First-principles data

[HSE] monoclinic HfO₂, Ba_Hf-Ta_Hf pair, charge 0, spin 1/2, about C1 symmetry, nucleus: Hf with 7 O at 2.03 to 2.23 Å, 2.16 Å from the atom with the most spin (remark: this charge is never the stable one; the isotropic part lacks core polarization): ¹⁷⁷Hf principal hyperfine coupling constant (smallest in magnitude) = -9.06 MHz, principal component of A(¹⁷⁷Hf) with the second-largest magnitude = -9.41 MHz, largest-magnitude principal value of the ¹⁷⁷Hf hyperfine tensor = -10.8 MHz